We ran HISS on one F atom replacing one O atom in a-InGaZnO4 (O site, originally CN = 3 with r(O–Ga) = 1.89, 1.89 Å and r(O–In) = 2.20 Å) (remark: a learned potential made the glass; not checked against measurements; one site in one model) and found that its (+1/−1) transition level below the conduction band is -0.37 eV.